Computed values

We ran hybrid DFT (HSE06) on ZnHfN2 [P3m1] and found that its calculated least direct gap is 3.73 eV. When orthorhombic antimony selenide bromide (SbSeBr) [Pnma] is calculated with hybrid DFT (HSE06), the calculated least direct gap is 2.14 eV.